Computed values

detailed balance with unit sticking on optB88-vdW//rev-vdW-DF2 gives Al(Me-amd)Cl2 on the Al/Ni-terminated NiAl(110) surface (Me-amd: N,N'-dimethylacetamidinate) (remark: the same calculation in rev-vdW-DF2 missed its lab check on binding energies) a log₁₀ of the desorption rate coefficient in s⁻¹ at 200 °C of 2.4. r²SCAN predicts that V_Al–O_i in AlIr (Pm-3m) (remark: only metastable, as the same atoms are lower as a pair) has a ΔV_rel, 216-site supercell of 2.3 Å³, a minimum interatomic distance between the defect atom and Al of 1.79 angstrom, a d(O–vac) of 1.53 angstrom and a Bader charge of the O defect atom of -1.25 e. r²SCAN predicts that N on C's site at the Si core of the Frank partial of vacancy type in SiC (P63mc) (4H polytype, Burgers vector 1/4[0001], line along ⟨11-20⟩, fault plane (0001), lowest core structure found, one defect per 12.3 Å of line) has a d_min(N–X) in bulk, X = any neighboring atom, charge state +1 of 1.91 angstrom and a q_Löwdin(N), bulk, defect charge +1 of -0.87 e. r²SCAN predicts that an In atom (neighbours O at 2.08, 2.14, 2.17, 2.17, 2.24 and 2.29 Å; nearest metal Ga at 3.23 Å; 2.13 Å from the defect) at an O vacancy (charge +2; the missing O was bonded to 3 In; nearest metals In at 1.8 Å, In at 2.1 Å, In at 2.5 Å, In at 3.3 Å and Ga at 3.3 Å) in amorphous In-Ga oxide (In:Ga = 2:1) (remark: not checked against measurements; a learned potential made the glass; includes a lasting rearrangement of the glass; without the cell's charged background, about 0.2 eV higher per unit of positive charge; with the core hole its sign may differ) has an initial-state indium 1s core-electron binding energy minus its mean value in the film without defects of -0.48 eV and an In 1s BE shift (initial state only, same atom, defective minus pristine) of -0.74 eV.